| Crystal | Symmetry | System | Method | Result |
|---|---|---|---|---|
| ordered Hf₀.₇₅Zr₀.₂₅O₂ | P4̄m2, No. 115 | - | PBEsol | lowest optical phonon at the zone centre (negative if imaginary) 38.82 cm⁻¹; mean electronic relative permittivity 5.249; long-wavelength refractive index (mean over directions) 2.291; birefringence (extraordinary less ordinary index) -0.110 |
| WMo₃S₃Se₅ | P3m1, No. 156 | +1.6% biaxial strain in the (0001) plane | PBE+D3(BJ) | hole mass (harmonic mean over directions) 0.832 m_e; energy relative to the unstrained cell 6.886 meV/atom; mean in-plane stress, positive in tension 3.714 GPa |